When the reaction [C3H3N2]H* + HfCl4 → [C3H3N2]HfCl3* + HCl at a full inhibitor layer of imidazole (bound by imidazole + OH* → C3H3N2* + H2O; 3.3 per nm²) on amorphous HfO2 surface with an OH density of 6.7 nm⁻² (1.19 nm² cell) is calculated with rev-vdW-DF2//r²SCAN+rVV10 (remark: not checked against measurements; one patch of a glass that a learned potential made), the reaction energy (from the separated reactants to the separated products) is -0.50 eV.